Calculated properties

Task: estimate the HSE06+D3(BJ) result for SnZrSe<sub>4</sub> (space group P2/m).
Answer: lowest optical phonon at the zone centre (negative if imaginary) 36.44 cm⁻¹

Q: What does PET-OMat-S (machine-learned potential) give for W<sub>3</sub>VCN<sub>3</sub> (space group Pmm2)?
A: The lowest optical phonon at the zone centre (negative if imaginary) is 99.70 cm⁻¹.

Q: What does GGA-PBEsol give for GaSrH<sub>5</sub> (space group P2<sub>1</sub>) (constrained to the BaGaH<sub>5</sub> lattice)?
A: The lowest optical phonon at the zone centre (negative if imaginary) is 45.25 cm⁻¹, the mean electronic relative permittivity is 4.168 and the long-wavelength refractive index (mean over directions) is 2.041.

Task: estimate the EAM (force field) result for Co<sub>5</sub>AlTa<sub>2</sub> (space group C222).
Answer: lowest optical phonon at the zone centre (negative if imaginary) 71.38 cm⁻¹

Task: estimate the GGA-PBEsol result for Zn<sub>2</sub>Mg<sub>3</sub>O<sub>5</sub> (space group C2/m).
Answer: lowest optical phonon at the zone centre (negative if imaginary) 134.3 cm⁻¹

Q: What does GGA-PBEsol give for NiAu<sub>2</sub>Ba (space group R-3m)?
A: The lowest optical phonon at the zone centre (negative if imaginary) is 56.44 cm⁻¹, the resistivity from phonons at 300 K (in the basal plane) is 11.85 μΩ cm, the resistivity from phonons at 300 K (along c) is 67.50 μΩ cm, the electron-phonon coupling constant λ is 0.257 and the electrons' mean free path at 300 K is 8.905 nm.

Task: estimate the LDA result for AgCd2AlSe4 (space group I-42m).
Answer: lowest optical phonon at the zone centre (negative if imaginary) 35.53 cm⁻¹

Task: estimate the r²SCAN result for Ga2AlSb3 (space group Pmm2).
Answer: lowest optical phonon at the zone centre (negative if imaginary) 45.26 cm⁻¹, mean lattice thermal conductivity at 300 K 37.98 W/(m K) and mean lattice thermal conductivity at 300 K with a single isotope of each element 38.74 W/(m K)

Q: What does PET-OMat-S (machine-learned potential) give for Co2HfSi2 (space group I4/mmm) (+2% biaxial strain in the (110) plane)?
A: The lowest optical phonon at the zone centre (negative if imaginary) is 114.0 cm⁻¹.

Q: What does r²SCAN give for wurtzite CdTe (space group P6<sub>3</sub>mc) (ε<sub>biax</sub> = +2% in the (11-20) plane)?
A: The lowest optical phonon at the zone centre (negative if imaginary) is 30.01 cm⁻¹.

Task: estimate the r²SCAN result for SrSb<sub>2</sub>SnO<sub>6</sub> (space group R3) (under uniaxial strain of +4.5% in the [0001] direction, other dimensions fixed) (remark: doubtful).
Answer: lowest optical phonon at the zone centre (negative if imaginary) 58.25 cm⁻¹, mean electronic relative permittivity 3.444, long-wavelength refractive index (mean over directions) 1.856 and birefringence (extraordinary less ordinary index) -0.038

Task: estimate the LDA result for SnO (space group Pmn2<sub>1</sub>) ((001) plane strained biaxially by +2%, remaining dimensions unchanged) (remark: doubtful: it relaxed to a cell whose proportions differ from the given one's by over 8%).
Answer: lowest optical phonon at the zone centre (negative if imaginary) 99.53 cm⁻¹

Task: estimate the r²SCAN result for Al<sub>4</sub>InPAs<sub>4</sub> (space group R3m) (ε<sub>biax</sub> = +2% in the (0001) plane).
Answer: lowest optical phonon at the zone centre (negative if imaginary) 45.33 cm⁻¹, mean lattice thermal conductivity at 300 K 24.39 W/(m K), lattice thermal conductivity across the c axis at 300 K 31.59 W/(m K) and mean lattice thermal conductivity at 300 K with a single isotope of each element 24.41 W/(m K)

Q: What does GGA-PBEsol give for VZr<sub>2</sub>B<sub>4</sub> (space group Immm)?
A: The lowest optical phonon at the zone centre (negative if imaginary) is 179.4 cm⁻¹.

Task: estimate the HSE06+D3(BJ) result for VB<sub>2</sub>F<sub>8</sub> (space group C2/m).
Answer: lowest optical phonon at the zone centre (negative if imaginary) 69.26 cm⁻¹

Task: estimate the MACE-MPA-0 (machine-learned potential) result for CaPtGe (space group P63/mmc).
Answer: lowest optical phonon at the zone centre (negative if imaginary) 56.98 cm⁻¹

Q: What does r²SCAN give for ZnTlAlSe3Te (space group P1)?
A: The lowest optical phonon at the zone centre (negative if imaginary) is 56.27 cm⁻¹.

Task: estimate the PET-OMAD-S (machine-learned potential) result for Sr<sub>4</sub>GeTeI<sub>2</sub> (space group P2/m) (ε_[100] = -1.5%, uniaxial).
Answer: lowest optical phonon at the zone centre (negative if imaginary) 40.37 cm⁻¹

Task: estimate the LDA result for Pb<sub>2</sub>SeTe (space group Pmm2) (under uniaxial strain of +2.4% in the [010] direction, other dimensions fixed).
Answer: lowest optical phonon at the zone centre (negative if imaginary) -54.54 cm⁻¹

Task: estimate the rVV10 result for RaIn2Br6 (space group R3).
Answer: lowest optical phonon at the zone centre (negative if imaginary) 25.35 cm⁻¹

Q: What does r²SCAN give for Zn<sub>2</sub>AuMg (space group I4/mmm)?
A: The lowest optical phonon at the zone centre (negative if imaginary) is 106.4 cm⁻¹, the resistivity from phonons at 300 K (in the basal plane) is 5.796 μΩ cm, the resistivity from phonons at 300 K (along c) is 11.46 μΩ cm, the electron-phonon coupling constant λ is 0.275 and the electrons' mean free path at 300 K is 20.09 nm.

Task: estimate the PET-OMat-S (machine-learned potential) result for In<sub>2</sub>AgSc<sub>3</sub> (space group P4/mmm).
Answer: lowest optical phonon at the zone centre (negative if imaginary) 73.12 cm⁻¹

Q: What does SevenNet-0 (machine-learned potential) give for MgPd2Zn (space group P4/mmm) (remark: doubtful: it relaxed to a cell whose proportions differ from the given one's by over 8%)?
A: The lowest optical phonon at the zone centre (negative if imaginary) is 90.65 cm⁻¹.

Task: estimate the HSE12 result for LaAuSO2 (space group P21) (-3.6% biaxial strain in the (001) plane).
Answer: lowest optical phonon at the zone centre (negative if imaginary) 50.34 cm⁻¹

Q: What does GGA-PBEsol give for La6SbPSe4 (space group C2/m)?
A: The lowest optical phonon at the zone centre (negative if imaginary) is 77.65 cm⁻¹.

Q: What does r²SCAN give for MgLaCu2 (space group Fm-3m) (+3.6% biaxial strain in the (111) plane, other dimensions held)?
A: The lowest optical phonon at the zone centre (negative if imaginary) is 39.76 cm⁻¹.

Q: What does optB88-vdW give for L10 PtV?
A: The lowest optical phonon at the zone centre (negative if imaginary) is 161.5 cm⁻¹.

Q: What does SG4 give for KTlI2 (space group R3m) (+1.5% uniaxial strain along [11-20])?
A: The lowest optical phonon at the zone centre (negative if imaginary) is 39.50 cm⁻¹, the mean electronic relative permittivity is 4.043 and the long-wavelength refractive index (mean over directions) is 2.011.

Task: estimate the rVV10 result for HgSbP (space group P3m1).
Answer: lowest optical phonon at the zone centre (negative if imaginary) 19.87 cm⁻¹

Q: What does HSE give for RhBaSiO<sub>6</sub> (space group P312)?
A: The lowest optical phonon at the zone centre (negative if imaginary) is 91.17 cm⁻¹.

Q: What does HSE give for Sc<sub>2</sub>PN (space group P4/mmm) (P = 1.5 GPa)?
A: The lowest optical phonon at the zone centre (negative if imaginary) is -198.8 cm⁻¹.

Q: What does GGA-PBEsol give for Sn<sub>4</sub>Ni<sub>3</sub> (space group C2/m) (P = 15 GPa)?
A: The lowest optical phonon at the zone centre (negative if imaginary) is 109.5 cm⁻¹.